Calculated properties

crystal	case	method	remark	surface excess stress parallel to the cell edge of length 5.20 Å (positive values indicate tension) [N/m]	transverse surface stress (90° to the 5.20 Å cell axis, tensile > 0) [N/m]	magnitude of the surface shear stress along the 5.20 Å cell edge [N/m]
t-ZrO2 (100) slab in vacuum (P42/nmc, 8 cation layers)	hkl in the 3.6 × 3.6 × 5.2 Å cell setting, 1 HF/37 Å² adsorbed on each face	r²SCAN+rVV10	not checked against measurements	-1.34	2.95	0.48
unsupported w-ZnO(11-20) film (P6_3mc, 10 cation layers)	with 1 NH in place of 1 O per face in a 29 Å² surface unit cell	r²SCAN+rVV10	not checked against measurements	-1.18	-0.23	0.00